1. GaP, aluminum interstitial, charge +1: r2SCAN minimum aluminum–phosphorus separation r_min 2.33 angstrom, bond-stretching force constant k between Al and its nearest P neighbor 7.6 eV/Å², distance from Al to each of its 2nd to 4th closest P neighbours 2.43 angstrom, Al–P stretching force constant for the 2nd to 4th nearest P atoms 4.9 eV/Å², minimum aluminum–gallium separation r_min 2.56 angstrom, bond-stretching force constant k between Al and its nearest Ga neighbor 4.7 eV/Å²